Simulation summary

zinc-blende boron arsenide, interstitial Mo diffusion, q=+1, unpaired electrons: 1 | hybrid DFT (HSE06) (remark: If the spin changes on the way, to 3 unpaired electrons, the barrier in r2SCAN could be as low as 3.10 eV; If the spin changes on the way, to 3 unpaired electrons, the barrier in HSE06 could be as low as 3.05 eV; this method missed its lab check) | migration barrier (in all three dimensions): 3.38 eV
AlAs (space group F-43m), Ge migration by the interstitial mechanism, zinc-blende, charge 0 | hybrid DFT (HSE06) | migration barrier (in all three dimensions): 0.66 eV
bixbyite yttrium(III) oxide, O vacancy diffusion, q=+2 | DFT (r2SCAN) (remark: not checked against measurements) | migration barrier (one hop, over the third shortest distance, 3.12 Å): 0.55 eV
SiGe, Fe migration by the interstitial mechanism, ordered zinc-blende, charge +1, unpaired electrons: 3 | hybrid DFT (HSE06) (remark: The search reached its limit of time before it had tried every likely hop, so a lower path is likelier than usual) | migration barrier (in all three dimensions): 0.64 eV
rutile stannic oxide, interstitial Co diffusion, q=+3 | CCSD(T) embedded in RPA+ (remark: At the highest saddle the closed shell isn't the lowest electronic state; If the spin changes on the way, to 2 unpaired electrons, the barrier in r2SCAN could be as low as 1.11 eV; If the spin changes on the way, to 2 unpaired electrons, the barrier in HSE06 could be as low as 0.92 eV; If the spin changes on the way, to 4 unpaired electrons, the barrier in r2SCAN in the smaller cell could be as low as 1.18 eV; HSE06's own value at that k-point differs by 0.38 eV from that with the cell's usual sampling, so the defect's levels disperse or its state differs; The program warned of excitonic_instability; this method missed its lab check) | migration barrier (along [0 0 1]): 2.20 eV
zinc-blende ZnS, Zn-vacancy-assisted migration of Zn-site Mg, q=-2 | DFT (r2SCAN) (remark: this method missed its lab check) | migration barrier (in all three dimensions): 1.32 eV
In2AlSb3 (space group I-4m2), Sb migration by the interstitial mechanism, path: the easiest | r2SCAN+rVV10 on a learned potential's paths | migration barrier: 0.32 eV
ordered zinc-blende In$_{0.5}$Ga$_{0.5}$As, interstitial Zr diffusion, q=+2 | RPA+ on r2SCAN's orbitals | migration barrier (within the (0 0 1) plane): 1.06 eV
zinc-blende cadmium telluride (space group #216), Te-vacancy-assisted migration of Te-site Cl, q=+3 | hybrid DFT (HSE06) (remark: The guest and the vacancy have formal charges of one sign, so they may repel, and be kept together only by the definition; The lowest form's or the saddle's largest moves, in the smaller cell and then in HSE06, add up to over 0.8 Å, so HSE06's value is less sure) | migration barrier (in all three dimensions): 1.10 eV | top of the highest hop in which the guest moves: 0.40 eV
SiC (space group P63mc), B migration by the vacancy mechanism, 4H, on Si's site, paired with a vacancy of Si, charge -2, unpaired electrons: 3 | DFT (r2SCAN) | migration barrier (within the (0 0 1) plane): 3.39 eV | top of the highest hop in which the guest moves: 3.27 eV | upper bound on the migration barrier (in all three dimensions): 4.21 eV
θ-aluminium oxide (space group #12), O-vacancy-assisted migration of O-site C, q=0 | hybrid DFT (HSE06) (remark: r2SCAN's barrier changed by +0.39 eV from the smaller supercell to the larger, so it may not be converged in the cell's size) | migration barrier (along [0 1 0]): 3.32 eV
rhombohedral lithium tantalate (space group #161), interstitial Al diffusion, q=+3 | hybrid DFT (HSE06) | migration barrier (within the (0 0 1) plane): 2.39 eV
diamond-cubic carbon, interstitial Au diffusion, q=+1 | DFT (r2SCAN) | migration barrier (in all three dimensions): 5.06 eV
hexagonal boron nitride, N-vacancy-assisted migration of N-site P, q=+1 | RPA+ on r2SCAN's orbitals (remark: this method missed its lab check) | migration barrier (within the (0 0 1) plane): 5.24 eV
Ir (space group Fm-3m), He migration by the interstitial mechanism, fcc | DFT (r2SCAN) | migration barrier (in all three dimensions): 0.16 eV
GeO2, Ar migration by the interstitial mechanism, rutile, charge 0 | hybrid DFT (HSE06) (remark: this method missed its lab check) | migration barrier (along [0 0 1]): 0.17 eV
B1 yttrium mononitride, Y vacancy diffusion, ion charge: 3, path: the easiest | r2SCAN on a learned potential's paths | migration barrier: 3.02 eV
zinc-blende indium(III) phosphide (space group #216), interstitial Au diffusion, q=+1 | DFT (r2SCAN) | migration barrier (in all three dimensions): 0.66 eV
zinc-blende gallium(III) phosphide (space group #216), interstitial B diffusion, q=+1 | hybrid DFT (HSE06) | migration barrier (in all three dimensions): 0.91 eV
Pb2Ti3O8 (space group C2/m), Pb migration by the interstitial mechanism, charge: 2, path: the easiest | r2SCAN+rVV10 on a learned potential's paths | migration barrier: 0.42 eV
HfO2, C migration by the interstitial mechanism, monoclinic, charge -2 | RPA+ on HSE06's orbitals (remark: this method missed its lab check) | migration barrier (within the (1 0 0) plane): 2.06 eV
β-gallia, interstitial Co diffusion, q=+3 | DFT (r2SCAN) (remark: r2SCAN's barrier changed by -0.31 eV from the smaller supercell to the larger, so it may not be converged in the cell's size; At the highest saddle the closed shell isn't the lowest electronic state; If the spin changes on the way, to 4 unpaired electrons, the barrier in r2SCAN in the smaller cell could be as low as 1.05 eV; In r2SCAN, in the smaller cell, this record's own spin lies at only 0.96 eV at the highest saddle of the path with 4 unpaired electrons; If the spin changes on the way, to 2 unpaired electrons, the barrier in r2SCAN could be as low as 0.83 eV; If the spin changes on the way, to 2 unpaired electrons, the barrier in HSE06 could be as low as 0.78 eV; In r2SCAN, in the smaller cell, this record's own spin lies at only 0.80 eV at the highest saddle of the path with 2 unpaired electrons; this method missed its lab check) | migration barrier (along [0 1 0]): 1.86 eV
bixbyite indium sesquioxide, interstitial Ni diffusion, q=+2, unpaired electrons: 2 | DFT (r2SCAN) (remark: this method missed its lab check) | migration barrier (in all three dimensions): 1.24 eV
Si3N4, Br migration by the interstitial mechanism, β-phase, charge +1 | DFT (r2SCAN) (remark: this method missed its lab check) | migration barrier (along [0 0 1]): 0.29 eV